Computed values

1. HfZrCu₂Ga₂ (space group P6̄m2, hexagonal), P6̄m2 ordered phase, 50% dissimilar pairs: DFT (r2SCAN) average volume per atom 16 Å3/atom
2. Ca₂BO₃F (space group R3̄c, rhombohedral): DFT (PBEsol) bulk modulus B_0 56 GPa
3. C₈H₆N₂O₂Se₄ (space group P1̄, triclinic), (100) biaxial strain, ε_∥ = +1.6%, ε_⊥ = 0: HSE06+D3(BJ) (remark: doubtful) electron effective mass 0.81 m₀
4. Au₂NiSn (space group R3m, rhombohedral): hybrid DFT (HSE06) density of states within about 0.2 eV of the Fermi energy 0.379 states/eV per atom, mean Fermi velocity ⟨v_F⟩ 8.666 10⁵ m/s
5. IrAlO₄ (space group Pmmm, orthorhombic), Pmmm ordered phase, 0% dissimilar pairs: DFT (r2SCAN) density 7.894 g cm⁻³, average nearest-neighbor distance 1.903 Å
6. V₃PtB₄ (space group Pmmm, orthorhombic), (001) biaxial strain, ε = -1.5%: DFT (PBEsol) average volume per atom 9 Å3/atom
7. ScAgZnAl (space group F4̄3m, cubic): DFT (PBEsol) average volume per atom 17 Å3/atom
8. Sn₄PbTe₅ (space group I4/m, tetragonal): PET-OMAD-S (machine-learned potential) (remark: without LO-TO splitting) highest-frequency Γ mode without LO–TO splitting 110 cm-1